Q: What does r²SCAN+rVV10 give for a 6-atom Fe cluster on the bare, p(2×2)-reconstructed Si(100) surface with buckled dimers (lowest form found, unreacted with the surface) (remark: this method missed its lab check; an atom lies within the surface; the lowest form lies wholly beneath the top layer; a larger cell may hold a lower, longer shape; its magnetic state differs between methods; the flat form isn't level)?
A: The energy per atom relative to the bulk metal is 0.71 eV and the binding energy per atom against free atoms (positive if bound) is 4.17 eV.